Sr2SmNbO6 (P21/c) | GW (G₀W₀@r2SCAN) (remark: 4f levels left out) | calculated bandgap: 5.33 eV